Q: What does r2SCAN+rVV10 give for the band of the O-C stretch of CH bonded to two C and O (mixed with the C-C stretch of CH3 bonded to C; one mode per cell) at the reacting site after the step AlMe2(OiPr) → AlMe(OiPr)* + Me* on clean Mo(110) (1.1 nm² per periodic cell) (remark: not checked against measurements; the product may have lower forms)?
A: The out-of-plane IR intensity per cell is 15 km/mol.

Task: estimate the rev-vdW-DF2 result for the SiHCl3* → SiHCl2* + Cl* step on PtSi(011) with Si termination, axes b < a < c, and 5.1 F per nm² preadsorbed (slab cell with a surface area of 1.58 nm²) (remark: this method missed its lab check on clean surfaces' barriers; the clean surface's value is doubtful).
Answer: TS energy shift, covered minus clean surface, gas-referenced 1.28 eV

Task: estimate the r2SCAN with HSE06 band edges result for gold substituting for magnesium in normal spinel magnesium aluminate (remark: such peaks were too low in GaN; this method missed its lab check on levels).
Answer: Eem (radiative e⁻ capture, initial charge 0) 2.73 eV

Q: What does RPBE//rev-vdW-DF2 give for the SiH2I2* → SiHI2* + H* step on Si-terminated t-MoSi2(112) at a CO precoverage of 9.7 nm⁻² (slab cell with a surface area of 1.24 nm²) (remark: the layer has a lower arrangement that the search missed; the surface itself rearranges; counts from the reactant's rearranged layer; the top may be too high, as its layer is in a higher form than the reactant's; may include a further rebuilding of the surface)?
A: The transition-state energy relative to the gas-phase reactant is 4.88 eV.

Q: What does HSE06 give for extra O atom at an interstitial site near the amorphous HfO2/amorphous Al2O3 interface (4.4 Å from interface 2 in a-HfO2, coordinated by 1 Hf and 2 O in the +2 charge state and by 3 Hf in the -2 charge state) (remark: one site in one model; the glass itself may hold the carrier; this method missed its lab check)?
A: The (+1/0) charge transition level above the a-HfO2 VBM is 0.71 eV, the E_CBM(a-HfO2) − ε(+1/0) is 4.84 eV, the (+1/0) charge transition level above the a-Al2O3 VBM is 0.45 eV and the E_CBM(a-Al2O3) − ε(+1/0) is 4.99 eV.

Q: What does PBEsol on rescaled r2SCAN geometries give for a free-standing wire, 0.49 nm across and running along [2-1-10], of Al3 Pt2 (P-3m1, trigonal) (5 atoms/cell, cell formula Al3Pt2, 300 K, I ∥ wire axis) (remark: not checked against measurements; partly reconstructed from the ideal cut)?
A: The ballistic conductance is 3.00 G₀, the ballistic conductance per unit area is 1.23 ×10¹⁵ S/m², the Sharvin conductance per unit area relative to the bulk value is 2.54 and the fraction of bulk conductivity at the same constant scattering time is 2.71.

Q: What does HSE06 give for carbon substituting for oxygen in baddeleyite (zirconia) (O site in a shell of 4 Zr, mean radius 2.21 Å, charge states -1 and -2 with net moments of 1 μB and 0 μB respectively) (remark: one charge is never the lowest (negative U); such energies were too low in their lab check)?
A: The Eem for electron capture at q = -1 (vertical, if radiative) is 1.56 eV and the vertical photoionization energy for electron emission from charge state -2 is 3.43 eV.

Task: estimate the rev-vdW-DF2//r2SCAN+rVV10 result for the removal of one surface atom as ZrCl(g) on Cl/ZrN(100) with 2.4 Cl atoms nm⁻² adsorbed on the originally clean surface (0.84 nm² slab cell) (remark: not checked against measurements; an upper bound).
Answer: removal energy of the most easily removed site found, with surface species providing any ligands 8.80 eV

Q: What does PBE0-D3(BJ)/SMD//B3LYP-D4 give for hydrolysis of the Si–N bond in the silicon nitride cluster model Si(NHSiH3)(NH2)2-NH2 by water in aqueous solution (neat H₂O, associative path, 3 added explicit H₂O) (remark: this method missed its lab check)?
A: The ΔG of the second intermediate vs. separated reactants (adduct, 25 °C) is -9.6 kJ mol⁻¹ and the Gibbs energy of the Si–N cleavage transition state (TS2) at 25 °C measured from the reactants at infinite separation is -3.1 kJ mol⁻¹.

Task: estimate the harmonic transition-state theory on RPBE//rev-vdW-DF2 result for the reaction AlH(CH3O)* → AlH* + CH3O* on Al-terminated D023-ZrAl3(110).
Answer: 200 °C forward rate constant, log10(k/s⁻¹) 5.4, 300 °C forward rate constant, log10(k/s⁻¹) 6.6, 400 °C forward rate constant, log10(k/s⁻¹) 7.5 and log10 kb (s⁻¹ per site, unit coverages) at 300 °C 7.8

Q: What does RPBE//rev-vdW-DF2 give for the reaction Rh(EtCp)(cod)* → Rh(cyclo[CH2CH2CHCHCH2CHCHCH])(EtCp)* + H* on Rh(211) (cod: 1,5-cyclooctadiene)?
A: The transition-state energy relative to the gas-phase reactant is 0.81 eV.

Task: estimate the r2SCAN ΔSCF result for Ge on Si's site next to Ge on Si's site in beta-Si3N4 (P63/m) (charge -2, atom: N with 1 Si at 1.68 Å and 2 Ge at 1.78 to 1.97 Å, 1.8 Å from the defect) (remark: such values missed their lab check).
Answer: nitrogen 1s core-electron binding energy minus its value at the same site in the defect-free lattice -1.99 eV, N 1s XPS chemical shift vs. the mean of all nitrogen sites in the defect-free crystal -1.89 eV, initial-state N 1s binding-energy shift with respect to the corresponding site in the pristine crystal -1.49 eV and screening contribution to the N 1s binding-energy shift with respect to the corresponding site in the pristine crystal -0.50 eV

Task: estimate the PBEsol on r2SCAN geometries result for an Ti atom inserted into amorphous Ga2O3 (charge +4, Fermi level at the gap centre, ⟨lowest-energy site⟩ averaged over the simulation cells) (remark: not checked against measurements; a learned potential made the glass).
Answer: solution energy referenced to bulk Ti -6.75 eV and solution energy relative to a free Ti atom -12.57 eV

Task: estimate the RPBE-D3//r2SCAN+rVV10 result for EtOH adsorbed on AlN(0001), with OH on three in four of the top Al atoms and H2O on the rest (adsorbed without dissociation, 1.00/nm²) (remark: not checked against measurements; the slab has an unscreened polarization field; the surface is metastable, as it has a lower form).
Answer: adsorption energy, negative when adsorption is favourable -0.63 eV

Task: estimate the LAK on r2SCAN geometries result for a Zn atom (bonded to 4 O; 3.69 Å from the defect) at an O vacancy (charge +2; the missing O was bonded to 4 Zn; nearest metals Zn at 2.2 Å, Zn at 2.4 Å, Zn at 2.5 Å, Zn at 2.8 Å and Zn at 3.5 Å) in amorphous indium-zinc oxide (1:3 In:Zn) (remark: such values missed their lab check; a learned potential made the glass; the sign means little, as η is near 1).
Answer: nuclear quadrupole coupling constant C_Q of ⁶⁷Zn -26.3 MHz

Task: estimate the HSE06 result for boron substituting for silicon complexed with nitrogen on the oxygen site in sinoite (disilicon dinitride oxide) (charge +1, spin 1/2, about C1 symmetry, nucleus: B with 3 N at 1.47 to 1.48 Å, part of the defect, 3.42 Å from the atom with the most spin) (remark: in a test radical the isotropic part was over 25% off the all-electron value).
Answer: principal ¹¹B hyperfine coupling constant of smallest magnitude -0.52 MHz, ¹¹B principal hyperfine component A2 (intermediate in magnitude) -0.58 MHz, principal ¹¹B hyperfine coupling constant with the largest absolute value 1.04 MHz and core spin-polarisation contribution to the ¹¹B Fermi contact term 0.00 MHz

Task: estimate the r2SCAN+rVV10//rev-vdW-DF2 result for SiH3CH3 adsorbed on Si-terminated IrSi(011) (axes b < a < c) precovered with 8.9 CH3 per nm² (slab cell with a surface area of 1.57 nm²) (remark: the same calculation in rev-vdW-DF2 missed its lab check on clean surfaces; the layer rearranges into a lower form than its reference).
Answer: surface binding energy of the adsorbate, Eb (negative if bound) -0.27 eV

Task: estimate the TASK result for a Ga-site vacancy close to the Al2SiO5/GaN(0001) interface (6.1 Å into GaN from interface 1, Ga-polarity (0001) face of GaN touching Al2SiO5, 4 bonds to N) (remark: one site in one model; a metastable level in HSE06; the defect moves or rebonds away from this site; a broken-symmetry spin state; the same calculation in HSE06 missed its lab check).
Answer: (+2/+1) charge transition level above the VBM of GaN 0.58 eV

Task: estimate the r²SCAN result for strontium-doped ZrO2 in the polar Pca2_1 phase, Sr on 6.25% of cation sites with compensating V_O on 3.12% of O sites ((111)-oriented film at 0% epitaxial strain, biaxial, one Zr30Sr2O62 special quasirandom structure, uniform switching through the Pbcm phase, oxygen ions passing through the cation planes) (remark: not checked against measurements).
Answer: transition-state energy for polarization switching, relative to the initial polar state 128.5 meV per formula unit, energy difference between the reversed and initial states at fixed dopant positions 0.1 meV per formula unit and spontaneous polarization Ps (half the switched charge along c) 63.5 μC/cm²

Task: estimate the RPBE//r2SCAN+rVV10 result for the reaction Hf* + 4 F* + Zn(C2H5)2(g) → Hf vacancy + HfF3(C2H5)(g) + ZnF(C2H5)(g) at a top Hf atom (originally bonded to 6 F) on HfF4 (-111) (1.78 nm² slab cell) (remark: r2SCAN+rVV10 missed its lab check on which materials etch).
Answer: ΔE_rxn per atom removed (overall reaction) 2.19 eV

Q: What does r2SCAN+rVV10 give for F-covered Pd(111) at a coverage of 30.5 F atoms/nm², starting from the clean surface (0.79 nm² slab cell) (remark: a rebuilt layer, which a real surface needn't reach; its electronic state is in doubt; r2SCAN+rVV10's magnetism here may be an artefact; this method missed its lab check on level shifts)?
A: The work function Φ is 6.81 eV and the work function change relative to the unmodified surface is 1.55 eV.

Q: What does r²SCAN give for N on O's site with added H near the interface of amorphous Al2O3 on ZnO(11-20) (in the ZnO, 2.3 Å away from interface 1) (remark: one site in one model; one charge is only metastable; the passivant doesn't stay bonded at the defect; the same calculation in HSE06 missed its lab check)?
A: The (+3/+2) charge transition level above the VBM of ZnO is -0.29 eV and the (+2/+1) charge transition level above the VBM of ZnO is -0.14 eV.

Task: estimate the r²SCAN result for a Zn atom (bonded to 4 O; 2.97 Å from the defect) at interstitial H (charge +1; as a hydroxyl; nearest metals Zn at 2.3 Å, Zn at 2.4 Å, Zn at 2.6 Å, In at 2.8 Å and Zn at 3.0 Å) in In-Ga-Zn oxide (amorphous, 5:1:3 metal atomic ratio) (remark: not checked against measurements; a learned potential made the glass; without the cell's charged background, about 0.2 eV higher per unit of positive charge; with the core hole its sign may differ).
Answer: initial-state Zn 1s core-level shift (CLS) from the mean Zn binding energy in the defect-free film 0.25 eV and Zn 1s BE shift (initial state only, same atom, defective minus pristine) 0.05 eV

Q: What does HSE06 give for a Ga vacancy near the interface of HfO2 on GaN(0001) (1.6 Å into the GaN from interface 2, the N face, (000-1), of GaN against HfO2, at a site bonded to 4 N) (remark: one site in one model; includes a wider rearrangement of the stack; not converged with the cell's size; this method missed its lab check)?
A: The (-1/-3) charge transition level above the VBM of GaN is 2.48 eV, the depth of the (-1/-3) level below the GaN conduction band minimum is 0.73 eV, the (-1/-3) charge transition level above the a-HfO2 VBM is 3.15 eV and the E_CBM(a-HfO2) − ε(-1/-3) is 2.41 eV.

Task: estimate the HSE06 on r2SCAN geometries result for a Ga atom (bonded to 5 O; 3.58 Å from the defect) at an O vacancy (charge +2; the missing O was bonded to 1 In and 3 Ga; nearest metals Ga at 2.2 Å, Ga at 2.3 Å, Ga at 2.3 Å, In at 2.7 Å and Ga at 3.0 Å) in amorphous indium-gallium oxide (1:1 In:Ga) (remark: such values missed their lab check; a learned potential made the glass).
Answer: ⁷¹Ga QCC (C_Q) -14.0 MHz

Q: What does rev-vdW-DF2 give for bilayer CaI2 in antiparallel alignment as it slides from the AbC AcB to the AbC BaC configuration (registry given bottom first, anions in caps) (remark: not checked against measurements)?
A: The a (fixed at the monolayer value) is 4.460 Å, the change in the electrostatic potential jump, upper minus lower vacuum is 11.2 mV, the switchable 2D polarisation (half the magnitude of the change in vertical dipole per unit area) is 0.050 pC/m, the 2D elastic stiffness c11 (single layer) is 19.8 N/m and the 2D elastic stiffness c12 (single layer) is 4.0 N/m.

Q: What does binary-encounter-Bethe (BEB) theory on G0W0 levels//ωB97X-D3(BJ) give for gaseous ScH3 (name: scandium trihydride) (remark: not checked against measurements)?
A: The total EI cross section (100 eV) is 5.45 Å², the total EI cross section (200 eV) is 4.13 Å², the total EI cross section (500 eV) is 2.36 Å² and the total EI cross section (1000 eV) is 1.42 Å².

Task: estimate the transition-state theory with Eckart tunneling on PW6B95-D3(BJ)//ωB97X-D3(BJ) result for the homogeneous gas-phase protolytic reaction between Rh(OH)2Cl and H2O producing Rh(OH)3 and HCl (remark: the same calculation in ωB97M-V missed its lab check on rates).
Answer: log10 k at 100 °C (high-pressure limit, k in cm³ molecule⁻¹ s⁻¹) -21.7, log10 k at 200 °C (high-pressure limit, k in cm³ molecule⁻¹ s⁻¹) -19.9, log10 k at 300 °C (high-pressure limit, k in cm³ molecule⁻¹ s⁻¹) -18.7 and log10 k at 400 °C (high-pressure limit, k in cm³ molecule⁻¹ s⁻¹) -17.8

Q: What does r²SCAN give for Zn migration by the interstitial mechanism in Nb2N (P-31m) (remark: not checked against measurements)?
A: The activation energy for migration within the (001) plane is 1.51 eV, the Em (3D) is 3.04 eV, the dissolution energy of Zn at the rate-limiting saddle point (reference: bulk zinc) is 6.07 eV, the ΔE (true interstitial − most stable form, on a host atom's site) is 0.26 eV and the diffusion barrier between interstitial sites, excluding paths that rest on a host atom's site is 1.25 eV.

Q: What does DD-RSH-CAM give for platinum substituting for hafnium in HfSiO4 (hafnium silicate) (I4_1/amd, tetragonal) (remark: spin-orbit coupling matters here, and is left out; less sure for a partly filled d or f shell; the carriers may be the host's own; a charge may not be stable)?
A: The (+2/+1) thermodynamic transition level above the valence band edge is 1.12 eV and the (+2/+1) thermodynamic transition level below the conduction band edge is 7.77 eV.

Q: What does RPBE//rev-vdW-DF2 give for the reaction TiCp2* → Ti(cyclo[CCHCHCHCH])(Cp)* + H* on Si-terminated TiSi(210) (axes b < c < a) (remark: the surface itself rearranges)?
A: The transition-state energy relative to the adsorbed reactant is 0.35 eV.

Q: What does r²SCAN give for a Ga atom (with a share of the trapped electrons; neighbours O at 1.89, 1.95 and 1.97 Å; nearest metal Ga at 2.52 Å; 1.97 Å from the defect) at an O vacancy holding one H (charge -1; as H on metal; the missing O was bonded to 1 In and 2 Ga; nearest metals Ga at 1.3 Å, Ga at 2.0 Å, In at 2.2 Å, Ga at 3.5 Å and Ga at 3.6 Å) in amorphous indium-gallium oxide (1:5 In:Ga) (remark: such values missed their lab check; a learned potential made the glass; metals trap two of the electrons, and in HSE06 such forms are almost never as stable as charge +1; the sign means little, as η is near 1)?
A: The ⁷¹Ga QCC (C_Q) is -29.3 MHz and the asymmetry parameter of the nuclear quadrupole interaction is 0.94.